Computed values

Crystal; Space group; Method; Remark; Enthalpy of mixing ΔH_mix from the P21/m end members SrCaGe₂N₂ and SrCaSi₂N₂ [meV/atom]
ordered Sr₀.₅Ca₀.₅Si₀.₂₅Ge₀.₇₅N; Pm, #6; PET-OMat-S (machine-learned potential); doubtful: the cell and its end members may not have kept one structure; 9.001
ordered Sr₀.₅Ca₀.₅Si₀.₅Ge₀.₅N; Pm, #6; DFT (PBEsol); doubtful: the cell and its end members may not have kept one structure; 8.936